DFT results

Pt12Si5 in I4/m, #87; r²SCAN; energy of formation: -0.58 eV per atom
MgGe(PO4)2 in C2/m, #12; r²SCAN; energy of formation: -2.38 eV per atom
ScHfN in P-6m2, #187; r²SCAN; energy of formation: -1.35 eV per atom
MgFeBr4 in R-3m, #166; r²SCAN+U; energy of formation: -1.28 eV per atom
LiBa3N in C2/m, no spin; r²SCAN; energy of formation: -0.38 eV per atom
cadmium orthogermanate in R-3, #148; r²SCAN; energy of formation: -1.50 eV per atom
TiMo in Pm-3m, #221; r²SCAN; energy of formation: 0.00 eV per atom
AgHgSeF in Pmma, #51; r²SCAN; energy of formation: -0.73 eV per atom
polonium dioxide in Fm-3m, #225; B3LYP; energy of formation: -0.86 eV per atom [expt.: formation enthalpy = -252 kJ/mol (cubic, 298.15 K)]
PrAsTe in Pnma, #62; r²SCAN; energy of formation: -1.42 eV per atom
calcium sulfide in F-43m, #216; r²SCAN; energy of formation: -2.14 eV per atom [expt.: CaS (NaCl type (B1), Fm-3m): formation enthalpy = -461 kJ/mol (298 K)]
Mg2Pd in Fd-3m, #227; r²SCAN; energy of formation: -0.53 eV per atom
KNa2GaO3 in Pnma, #62; r²SCANh; energy of formation: -1.82 eV per atom
ZnFe2V3O11 in P-1, #2; r²SCAN+U; energy of formation: -2.10 eV per atom
Fe5Ga3 in Cmmm, #65; revTPSS; energy of formation: -0.16 eV per atom
Ru3Ir in P63/mmc, #194; r²SCAN; energy of formation: -0.06 eV per atom
Mn3Pt34O40 in I4/mmm; r²SCAN+U; energy of formation: -0.03 eV per atom
Gd3AlO in Pm-3m, #221; r²SCAN+rVV10; energy of formation: -1.47 eV per atom
CsDyCdTe3 in Cmcm, #63; HSEsol; energy of formation: -1.27 eV per atom
chromatite (calcium chromate); HSE06+D3; energy of formation: -2.23 eV per atom [expt.: formation enthalpy = -1379 kJ/mol, or -2.382 eV/atom (298.15 K)]
Ga3AlSe4 in P63mc, #186; r²SCAN+rVV10; energy of formation: -0.72 eV per atom
K2CeAg2S4 in C2/m, #12; r²SCAN+rVV10; energy of formation: -1.30 eV per atom
Sr3PrMn2O8 in Amm2, #38; r²SCAN; energy of formation: -2.90 eV per atom
Fe3CoB4 in Pm; r²SCAN; energy of formation: -0.24 eV per atom